First-principles data

Si substituting for Zr at the 180° domain wall on (100) in ferroelectric orthorhombic (Pca2_1) ZrO2, with the tetragonal pattern reversed and the polar layers in register, charge 0, defect at (0, 0, 0) of the non-polar parent's cell, one defect per 51 Å² of wall, wall moving with oxygen crossing the cation plane
functional: LDA on r²SCAN+rVV10 geometries
remark: not checked against measurements
domain-wall motion barrier without the defect, for the same wall area: 0.103 eV

am-InGaZnO4, O atom (bonded to 2 In and 2 Ga; 3.45 Å from the defect) at an O vacancy (charge +2; the missing O was bonded to 3 In and 1 Zn; nearest metals In at 2.2 Å, In at 2.4 Å, Zn at 2.5 Å, In at 2.5 Å and Zn at 3.1 Å)
functional: LAK on r²SCAN geometries
remark: such values missed their lab check; a learned potential made the glass
electric quadrupole coupling constant C_Q of the O-17 nucleus: -1.80 MHz

Ru(CH3)Cl(CO)3(a) → RuCl(CO)3(a) + CH3(a) on the ruthenium (0001) surface
functional: RPBE//rev-vdW-DF2
remark: this method puts whole depositions too far uphill
reaction energy relative to isolated adsorbed species, without coadsorbate interactions: -0.63 eV

a-Al2O3 slab with 7.2 surface OH per nm², reaction MoCl5 → MoCl4* + Cl* at a full inhibitor layer of hexanethiol (bound by HexSH + OH* → C6H13S* + H2O; 4.5 per nm²), 1.11 nm² cell
functional: rev-vdW-DF2//r²SCAN+rVV10
remark: not checked against measurements; a higher saddle may lie on the way; a surface atom is drawn up, over an unknown barrier; an unconfirmed saddle; one patch of a glass that a learned potential made; the slab has a lower form
saddle-point energy relative to the isolated reactants: 1.29 eV
E_TS − E_IS, with the adsorbed state as initial state (IS): 1.78 eV
change in transition-state energy on inhibition, inhibited minus uninhibited, most favourable site on each surface: 2.70 eV

gaseous Zr(OiPr)2, name: diisopropoxozirconium
functional: binary-encounter-Bethe (BEB) theory on Hartree-Fock orbitals with an ωB97M-V threshold
remark: not checked against measurements; Hartree-Fock's electronic state may differ from DFT's; a ground state's spin is unsure; spin-contaminated
total electron-impact ionization cross section Q_ion(50 eV): 22.7 Å²
total electron-impact ionization cross section Q_ion(70 eV): 24.0 Å²
total electron-impact ionization cross section Q_ion(100 eV): 23.4 Å²
total electron-impact ionization cross section Q_ion(200 eV): 18.7 Å²
total electron-impact ionization cross section Q_ion(500 eV): 11.0 Å²
total electron-impact ionization cross section Q_ion(1000 eV): 6.72 Å²

alpha-quartz silica, Se-on-O substitution (Se_O), in its lowest form at each charge
functional: DD-r²SCAN
remark: not checked against measurements
relaxation volume for q = +1, E_F at the VBM: 21.2 Å^3
ΔV_rel (q = +1, E_F = E_C): 41.8 Å^3

amorphous Si30B8O72 (borosilicate glass, 4 B : 15 Si), reaction B-O + H2O → B-OH + H-O of one molecule with one B-O bond, at one 1.37 Å bond picked for a low product, with the attacked B bonded to 3 O, and the leaving O to 2 B at an angle of 130° to the bond
functional: PBE0-D3(BJ) on r²SCAN+rVV10 geometries
remark: barely checked against measurements; the glass is a bond-switching model; probably about 0.2 eV too low, to judge by coupled cluster on molecules
saddle-point energy (isolated molecule + pristine glass taken as zero): 0.51 eV
reaction barrier measured from the molecule's most stable state beside the bond: 0.93 eV

hydroxylated m-HfO2(-111) (2.3 terminal and 2.3 bridging OH nm⁻²) after exchange of 1.5 OH nm⁻² for F, reaction OH(surface) + 1/2 F2(g) → F(surface) + 1/2 O2(g) + 1/2 H2(g), 1.31 nm² cell
functional: r²SCAN+rVV10
remark: not checked against measurements
mean energy change of the reaction on going from zero to this coverage: -0.90 eV

H-saturated Si(100)-(2×1) dimer surface, one H per dimer atom, reaction Si-H* + ZrCl4 → Si-ZrCl3* + HCl (ligand exchange on a hydrogen-ended surface), 1.18 nm² cell
functional: rev-vdW-DF2//r²SCAN+rVV10
remark: not checked against measurements
binding energy before reaction (negative if bound): -0.44 eV
energy of reaction between isolated reactants and isolated products: 1.32 eV
pre-desorption reaction energy, from separated reactants to adsorbed products: 0.97 eV
ΔE_des of the gaseous product: 0.36 eV

alpha-silicon nitride in P31c, No. 159, C-on-Si substitution (C_Si), on the 6c site with 4 N neighbours at a mean 1.74 Å
functional: r²SCAN with HSE06 band edges
remark: such peaks were too low in GaN
free-to-bound emission peak (radiative hole capture, initial q = -1): 3.30 eV

Σ21 (541)[-111] symmetric tilt grain boundary in bcc Mo
functional: RPBE
remark: the same calculation in r2SCAN missed its lab check
grain boundary formation energy: 1.749 J/m²

In-Ga-Zn oxide (amorphous, 4:2:3 metal atomic ratio), In atom (bonded to 6 O at 2.04 to 2.49 Å), defect-free, quenched sample 1
functional: LAK on r²SCAN geometries
remark: such values missed their lab check, which had only other elements; a learned potential made the glass
QCC C_Q for In-115: -211 MHz

the gas-phase reaction CdEt → Cd + Et
functional: ωB97M(2)//PBE0-D3(BJ)
BDE at 298 K: 27.6 kJ mol⁻¹

adsorbed SiH3 on the hydroxylated (-111) surface of monoclinic ZrO2, with 4.5 bridging OH groups per nm², coverage 0.75 per nm², intact
functional: HSE06-D3//r²SCAN+rVV10
remark: not checked against measurements; a bond of the surface opens
binding energy to the surface (negative if bound): -1.81 eV

zinc-doped ZrO2 in the polar Pca2_1 phase, Zn on 3.12% of cation sites with compensating V_O on 1.56% of O sites, (111) film at -2% biaxial strain, one quasi-random Zr31ZnO63 cell, single domain, axis 1 the long one and 3 along the polarization as counted from fluorite
functional: LDA
remark: not checked against measurements
elastic stiffness constant C11: 413 GPa
elastic stiffness constant C22: 383 GPa
elastic stiffness constant C33: 357 GPa
elastic stiffness constant C23: 132 GPa
elastic stiffness constant C13: 141 GPa
elastic stiffness constant C12: 179 GPa